When Ba2Rh2Si3Ge3 (C2) (-0.75% uniaxial strain along [001]) is calculated with DFT (r2SCAN), the d_max from Si to its first coordination shell is 2.703 Å and the strain averaged over the two transverse directions is 0.221 %. When Si7C (Pmm2) (+1.2% uniaxial strain along [010]) is calculated with DFT (r2SCAN), the d_max from Si to its first coordination shell is 2.421 Å and the strain averaged over the two transverse directions is -0.317 %. We ran DFT (r2SCAN) on TaMo2TiSi4 (Pmm2) (uniaxially strained by -1.5% along [010]) and found that its d_max from Si to its first coordination shell is 3.138 Å and its strain averaged over the two transverse directions is 0.615 %. We ran hybrid DFT (HSE06) on ordered Si0.5Ge0.5 (Amm2) and found that its d_max from Si to its first coordination shell is 2.412 Å. When wurtz-stannite CdAg2SiS4 (biaxial ε_∥ = +2.4%, (010) plane) is calculated with DFT (r2SCAN), the d_max from Si to its first coordination shell is 2.153 Å and the (010) out-of-plane strain is -2.879 %. When CrB-type yttrium monosilicide (biaxial ε_∥ = +1.5%, (100) plane) is calculated with DFT (r2SCAN), the d_max from Si to its first coordination shell is 2.529 Å and the (100) out-of-plane strain is -0.908 %. When AlCoSi (P2_1/m) (at a pressure of 3 GPa) is calculated with DFT (r2SCAN), the d_max from Si to its first coordination shell is 2.800 Å and the dilatation ΔV/V is -1.898 %. We ran DFT (r2SCAN) on RuZr2Si2 (Immm) (uniaxially strained by -0.5% along [001]) and found that its d_max from Si to its first coordination shell is 2.417 Å and its strain averaged over the two transverse directions is 0.099 %. When PbSn4GeSi2 (Cm) (biaxial ε_∥ = -1.5%, (001) plane) is calculated with DFT (r2SCAN), the d_max from Si to its first coordination shell is 2.663 Å and the (001) out-of-plane strain is 1.167 %. We ran DFT (r2SCAN) on orthorhombic barium silicide (Pnma) (uniaxially strained by +1% along [001]) and found that its d_max from Si to its first coordination shell is 2.416 Å and its strain averaged over the two transverse directions is -0.288 %. We ran DFT (r2SCAN) on SnSi4Ge2C (Pm) (biaxial ε_∥ = +1%, (001) plane) and found that its d_max from Si to its first coordination shell is 2.554 Å and its (001) out-of-plane strain is -0.440 %. When Tl2SiSe3 (P-1) is calculated with hybrid DFT (HSE06), the d_max from Si to its first coordination shell is 2.322 Å. We ran DFT (r2SCAN) on Si2N2O (Cmc21) (-1.6% biaxial strain in the (100) plane) and found that its d_max from Si to its first coordination shell is 1.720 Å and its (100) out-of-plane strain is 0.595 %. When ordered Ge0.75Si0.25 (Pmma) (biaxial ε_∥ = -1.5%, (010) plane) is calculated with DFT (r2SCAN), the d_max from Si to its first coordination shell is 2.400 Å and the (010) out-of-plane strain is 0.684 %. We ran DFT (r2SCAN) on Si3C2 (Cm) (-1.6% biaxial strain in the (001) plane) and found that its d_max from Si to its first coordination shell is 2.346 Å and its (001) out-of-plane strain is 1.198 %. We ran DFT (r2SCAN) on GeSi5C2 (Pmm2) (+3.6% uniaxial strain along [100]) and found that its d_max from Si to its first coordination shell is 2.296 Å and its strain averaged over the two transverse directions is -0.788 %. We ran DFT (r2SCAN) on GeSi3 (Cmcm) (-1.5% biaxial strain in the (001) plane) and found that its d_max from Si to its first coordination shell is 2.384 Å and its (001) out-of-plane strain is 0.744 %. We ran DFT (r2SCAN) on PbSi3CGe3 (Amm2) (+2.25% biaxial strain in the (010) plane) and found that its d_max from Si to its first coordination shell is 2.180 Å and its (010) out-of-plane strain is -1.665 %. We ran hybrid DFT (HSE06) on CdCu2SiS2Te2 (C2) (uniaxially strained by -1% along [001]) and found that its d_max from Si to its first coordination shell is 2.161 Å and its strain averaged over the two transverse directions is 0.381 %. When open-framework elemental silicon (Si24) (Cmcm) (biaxial ε_∥ = -1%, (010) plane) is calculated with hybrid DFT (HSE06), the d_max from Si to its first coordination shell is 2.367 Å and the (010) out-of-plane strain is 0.406 %. When Sr2Ni2Si5Ge (Amm2) (at 4 GPa) is calculated with DFT (r2SCAN), the d_max from Si to its first coordination shell is 2.523 Å and the dilatation ΔV/V is -3.855 %. We ran r2SCAN+D3(BJ) on pyrophyllite dehydroxylate (Al2Si4O11) (uniaxially strained by +1.5% along [010]) and found that its d_max from Si to its first coordination shell is 1.634 Å and its strain averaged over the two transverse directions is -0.405 %. We ran hybrid DFT (HSE06) on ZnCu2SiS2Te2 (C2) (biaxial ε_∥ = +0.75%, (001) plane) and found that its d_max from Si to its first coordination shell is 2.172 Å and its (001) out-of-plane strain is -0.732 %. When orthorhombic palladium monosilicide (biaxial ε_∥ = -3.6%, (100) plane) is calculated with DFT (r2SCAN), the d_max from Si to its first coordination shell is 2.779 Å and the (100) out-of-plane strain is 4.259 %.